Calculated properties

4H-Ag (10-10) surface (space group P6$_3$/mmc), 9.9 Å thick film
functional: SCC-DFTB (tight binding)
surface energy per unit area: 1.12 J m⁻²
measured: Ag (Fm-3m): mean surface energy 1.14 J/m² (crystal-vapour)

ordered Ge$_{0.25}$Si$_{0.75}$C (010) surface (space group Cm), 4.3 Å thick film
functional: PBE
surface energy per unit area: 1.38 J m⁻²

tetragonal ZrOS (100) surface, 19.9 Å thick film
functional: PET-OMat-S (machine-learned potential)
surface energy per unit area: 0.75 J m⁻²

Mn3Si (space group Fm-3m), (110) surface, 8.0 Å film
functional: r²SCAN
remark: doubtful: it includes the strain energy of another functional's geometry
surface energy per unit area: 1.98 J m⁻²

stishovite (SiO$_2$) (space group P4$_2$/mnm), (110)-oriented surface, 12.0 Å thick film
functional: PBE
surface energy per unit area: 1.01 J m⁻²
measured: SiO2 (amorphous): mean surface energy 0.26 J/m² (siloxane (Si-O-Si) surface)

GaAlNP (11-20) surface (space group P3m1), 3.5 Å thick film
functional: MACE-MPA-0 (machine-learned potential)
surface energy per unit area: 0.54 J m⁻²

NiCu$_3$ (11-20) surface (space group R-3m), 3.7 Å thick film
functional: PBE
remark: doubtful: it includes the strain energy of another functional's geometry
surface energy per unit area: 2.12 J m⁻²

Cu2Al3 (space group R-3m), (10-11) surface, 9.8 Å film
functional: PBE
surface energy per unit area: 1.05 J m⁻²